Simulation summary

Within LDA, a (100) film of MgNi2Si2 (about 11 Å thick (on the ordered crystal's own axes), with In for the outermost Mg) is found to have an E_vac − EF of 5.0 eV.